Simulation summary

[optB88-vdW//r2SCAN+rVV10] TiN(100) (clean surface), Mo(CO)6 adsorbed on a full inhibitor layer of trimethoxy(phenyl)silane (bound by SiPh(OMe)3 → SiC8H11O2* + CH3O*; 1.1 per nm²), supercell area of 1.78 nm² (remark: not checked against measurements): molecular E_ads, negative for exothermic adsorption = -1.15 eV